crystal & symmetry & case & functional & remark & result \\
\hline
bare (110)-oriented molybdenum surface & - & ordered monolayer of the alkyne C14H26 (R-C≡CH → RCC* + ½ H2, R = dodecyl), 3.58 × 10¹⁴ molecules/cm², 1 per cell & rev-vdW-DF2 & - & number of gauche defects in the chains 0 per cell; ⟨N$_{bonds}$⟩ (molecule–surface) 6 per molecule; avg. bond length, adsorbate C to substrate Mo 2.22 Å \\
amorphous Al$_{2}$O$_{3}$ surface with an OH density of 7.2 nm⁻² & - & reaction O-H* + MoO2Br2 → O-MoO2Br* + HBr at a full inhibitor layer of acetylacetone (enol) (bound by Hacac + OH* → C5H7O2* + H2O; 3.6 per nm²), less one molecule per cell,, lateral cell area: 1.11 nm² & ωB97M-V//r2SCAN+rVV10 & not checked against measurements; one patch of a glass that a learned potential made; the slab has a lower form & ΔE, separated reactants → adsorbed products -0.87 eV; reaction energy from the separated reactants to the separated products -0.84 eV \\
otherwise H-terminated Si(001)-2×1 & - & band of the twist of SiH2 bonded to Cl and Si (one mode per cell) at the reacting site after the step SiH2Cl2(g) → SiH2Cl* + Cl* (at the two atoms of one dimer (bare Si and bare Si)), lateral cell size 2.4 nm² & GGA-PBEsol & not checked against measurements; the product may have lower forms & absolute IR intensity A per cell (E-field perpendicular to the surface) 0.2 km/mol \\
gallium zinc oxide (amorphous, 1 Ga per 1 Zn) & - & O atom (of a hydroxyl; neighbours Zn at 1.95 Å (which has 4 O), Zn at 1.95 Å (4 O), Zn at 2.35 Å (4 O); H at 0.970 Å; 0.97 Å from the defect) at interstitial H (charge +1; as a hydroxyl; nearest metals Zn at 2.3 Å, Zn at 2.4 Å, Zn at 2.5 Å, Zn at 2.8 Å and Zn at 3.2 Å) & r2SCAN ΔSCF & a learned potential made the glass; without the cell's charged background, about 0.2 eV higher per unit of positive charge & O 1s binding energy relative to the average for oxygen in the defect-free film 1.74 eV \\
orthorhombic GeAsSe & Pnna & P in an interstitial position ($\mathrm{P_{i}}$) & DD-RSH-CAM & a lower state may be missing; a charge may not be stable; this method missed its lab check on levels & emission bandwidth at 300 K for electron capture by a center of charge 0 0.28 eV \\
amorphous Si$_{2}$N$_{2}$O functionalized with NH$_{2}$ at 1.7/nm², OH at 3.4/nm² and NH at 3.4/nm² & - & reaction O-H* + HfCl4 → O-HfCl3* + HCl, at a gas pressure of 10 Pa, in a 1.18 nm² simulation cell & transition-state theory on HSE06-D3(BJ)//r2SCAN+rVV10 & r2SCAN+rVV10 missed its lab check on sticking probabilities; includes a surface proton's move; its edge-sharing tetrahedra may be unusually reactive; one patch of a glass that a learned potential made; the saddle may be that of another motion; the slab has a lower form & Arrhenius activation energy of the reaction from the adsorbed state at 250 °C 0.96 eV; log10 of the rate constant from the adsorbed state in s⁻¹ at 250 °C 3.2 \\
amorphous Ga-Zn oxide (Ga:Zn = 1:5) & - & Zn atom (bonded to 4 O at 1.88 to 2.09 Å), defect-free, quenched sample 1 & HSE06 on r2SCAN geometries & such values missed their lab check; a learned potential made the glass & C_Q (e²qQ/h) of ⁶⁷Zn -25.8 MHz \\
F-covered Ta(110) (3.3 F atoms per nm² on the terrace) & - & etch step *TaOF2 + *F → TaOF3(g) (the Ta is an adatom, and takes F from the terrace), lateral cell area of 1.23 nm² & r2SCAN+rVV10 & not checked against measurements & activation energy E$_{a}$ 0.85 eV; reverse reaction barrier with the products still adsorbed 0.22 eV; effective barrier including desorption, defined as the largest rise from any state to a later state 4.03 eV \\
monoclinic P21/c Hf$_{0.5}$Zr$_{0.5}$O$_{2}$ doped with 6.25% Ge on the cation sites & - & coherent with the (111) plane of the polar phase at -2% biaxial strain, in its own most stable orientation, one SQS supercell (Hf$_{15}$Zr$_{15}$Ge$_{2}$O$_{64}$) & GGA-PBEsol & not checked against measurements; the monoclinic phase is strongly distorted & total energy difference with respect to the Pca2_1 ferroelectric film -32.1 meV per formula unit \\
bare (0001)-oriented ruthenium surface & - & C atom (bonded to O and W, and to 2 Ru of the surface) of intact adsorbed W(CO)6, at a coverage of 0.99/nm² & PBEsol ΔSCF on r2SCAN+rVV10 geometries & its lab check passed, but had no case like this; at best metastable, as a reacted form is lower & E$_{B}$(C 1s) (E$_{F}$ = 0, calibrated to one experimental line) 285.54 eV \\
coherently strained Ni on Al(100) & - & - & GGA-PBEsol & the same calculation in r2SCAN+rVV10 missed its lab check on wetting & layer 1 addition energy per atom, relative to the equilibrium bulk metal (negative: wets) -0.14 eV; energy change per atom on transferring metal from its unstrained bulk to monolayer 2 0.44 eV; energy change per atom on transferring metal from its unstrained bulk to monolayer 3 0.02 eV; change in surface free energy from the first ML at 0 K, with the metal chemical potential set to the bulk metal -0.28 J/m^2; average energy per atom to desorb the whole first monolayer as free atoms 5.60 eV; energy per film atom to move the first monolayer from on top of the substrate to just below its top layer -0.97 eV \\
W (110), bare & - & reaction Mo(cht)(CO)3 → C10H7MoO3* + H* (by C-H scission; Mo(cht)(CO)3 = tricarbonyl(cycloheptatriene)molybdenum) at a full inhibitor layer of (dimethylamino)trimethylsilane (bound by SiMe3(NMe2) → SiC5H14N* + ½ H2; 2.0 per nm²), lateral cell area: 1.48 nm² & r2SCAN+rVV10 & the inhibitors move aside, over an unknown barrier & Bader charge on the reacting W atom in the transition state 0.33 e; Bader charge on the reacting C atom in the transition state -0.31 e; Bader charge on the reacting H atom in the transition state -0.16 e \\
vapor-phase SiCl2 insertion into a bond of TiI4 producing Ti(SiCl2I)I3 & - & - & ωB97X-D3(BJ) & - & r(Ti–I) of the reacting bond in the first reactant 2.49 Å; Ti-I Mayer BO (reacting bond, reactant 1) 1.33; Hirshfeld stockholder charge of the first reactant's titanium atom 0.17 e \\
LiMg2Ga & Fm-3m & r2SCAN structure & HSE06 hybrid DFT & - & ballistic conductance per unit area across the (001) plane 0.305 ×10¹⁵ S/m²; ballistic conductance per unit area across the (110) plane 0.305 ×10¹⁵ S/m²; ballistic conductance per unit area across the (111) plane 0.303 ×10¹⁵ S/m² \\
P63mc phase of ZnO incorporating 2.6×10²¹ Ga atoms per cm³ in place of 6.25% of its Zn atoms & - & neutral dopants arranged periodically, fixed undoped r2SCAN cell, without spin-orbit interaction & TASK on r2SCAN geometries & not checked against measurements & ratio of free-electron concentration to dopant concentration 1 \\
perovskite-type LaYbO$_{3}$ & - & stress-free Pnma structure, pseudocubic axes a ≤ b ≤ c, single domain, 0 K, constant strain & DFT-LDA & - & zero-frequency relative permittivity along a 37.3; static dielectric constant along b 27.5; static dielectric constant along c 27.5 \\
amorphous SiO$_{2}$ surface with an OH density of 4.1 nm⁻² & - & WF6 adsorbed on a full inhibitor layer of bis(dimethylamino)dimethylsilane (bound by SiMe2(NMe2)2 + H* → SiC4H12N* + C2H7N; 2.1 per nm²), lateral cell area: 1.45 nm² & r2SCAN+rVV10 & one patch of a glass that a learned potential made; the slab has a lower form & d(F_ads–Si_surf), shortest 3.15 Å; height of the precursor's W relative to the undisturbed layer's topmost non-H atom 0.1 Å; Bader charge of the adsorbate -0.08 e \\
amorphous Mo80P20 & - & melt-quenched & GGA-PBEsol & a learned potential made the glass & shortest P–P nearest-neighbor distance 2.79 Å; d$_{min}$(P–Mo) 2.29 Å; shortest Mo–Mo nearest-neighbor distance 2.36 Å \\
BH$_{2}$OC(CF$_{3}$)(CHC(CF$_{3}$)(O)) adsorbate on Rh(211) & - & - & detailed balance with unit sticking on r2SCAN+rVV10//rev-vdW-DF2 & the same calculation in rev-vdW-DF2 missed its lab check on binding energies; the slab's lower magnetic state isn't used & log10 k$_{des}$(200 °C) in s⁻¹ -21.9; log10 k$_{des}$(300 °C) in s⁻¹ -14.9; log10 k$_{des}$(400 °C) in s⁻¹ -9.9 \\
wurtzite gallium mononitride & P6$_{3}$mc & Ni incorporated on the Ga sublattice (NiGa) & HSE06 hybrid DFT & this method missed its lab check on levels & FWHM at 300 K of the luminescence from hole capture by a centre of charge -1 0.48 eV \\
a-In–Ga–Zn–O with cation ratio In:Ga:Zn = 2:1:2 & - & In atom (bonded to 5 O; 3.66 Å from the defect) at an O vacancy (charge 0; the missing O was bonded to 1 In, 1 Ga and 1 Zn; nearest metals Ga at 1.6 Å, Zn at 1.6 Å, In at 2.0 Å, In at 3.5 Å and Ga at 3.6 Å) & r2SCAN meta-GGA & such values missed their lab check, which had only other elements; a learned potential made the glass & ¹¹⁵In quadrupolar coupling constant C_Q -216 MHz; quadrupolar asymmetry 0.89 \\
β-Si3N4(0001) with 6.0 NH2 and 6.0 NH per nm² & - & band of the antisymmetric N-H stretch of hydrogen-bonded NH2 bonded to Si (one mode per cell) at the reacting site after the step N-H* + MoF6 → N-MoF5* + HF, 1.5 nm² cell & r2SCAN+rVV10 & such values missed their lab check in r2SCAN+rVV10; the product may have lower forms & harmonic frequency ω 3576 cm⁻¹; harmonic frequency of the deuterated isotopologue (D replacing H) 2635 cm⁻¹ \\
peracetic acid oxidation of the Ge-H bond of the germanium model cluster GeH(GeH$_{3}$)$_{2}$-H in water & - & concerted oxidation with 3 additional explicit waters, etchant concentration 1 mol L⁻¹ & ωB97M-V/SMD//B3LYP-D4 & this method missed its lab check & Gibbs free energy of the reactant complex relative to the separated reactants at 25 °C 19.5 kJ/mol; ΔG of the product complex vs. separated reactants (25 °C) -339.3 kJ/mol \\
gaseous Ge(O)Me2 & - & name: dimethyloxogermanium & ωB97X-D3(BJ) & - & zero-point energy 2.066 eV \\